Computed values

We ran PBEsol+DMFT on a vanadium-on-chromium substitution in trigonal RhCrAs (P31m, no. 157) (1 in every 9 substituted) (remark: not the ground state) and found that its largest lasting moment of a d shell in the paramagnet is 3.884 μB and its largest instantaneous moment of a d shell is 4.047 μB. When Pt(Ir) in A15 IrV3 (doped with 25% platinum) is calculated with PBEsol+DMFT, the largest lasting moment of a d shell in the paramagnet is 0.162 μB and the largest instantaneous moment of a d shell is 1.862 μB.